## the gas-phase ion-pair formation e⁻ + SeH(hmds) → Se(hmds)⁺ + H⁻ + e⁻, hmds: bis(trimethylsilyl)amido
B2GP-PLYP-D3(BJ)//ωB97X-D3(BJ) results
remark: not checked against measurements; a ground state's spin is unsure
thermochemical threshold energy at 0 K: 9.58 eV

## gas-phase negative ion formation via e⁻ + NbBr$_{5}$ → NbBr$_{4}$ + Br⁻
CCSD(T)//ωB97X-D3(BJ) results
remark: not checked against measurements
thermochemical threshold energy at 0 K: -1.12 eV